DFT-r2SCAN run on Ag4Cu3Al (Pmm2), +3% biaxial strain in the (100) plane finished: lattice constant a = 2.769 Å, lattice constant b = 9.117 Å, lattice constant c = 4.861 Å, density = 8.783 g/cm³, mean distance to the nearest neighbour = 2.676 Å, shortest distance from Ag to its first shell of neighbours = 2.711 Å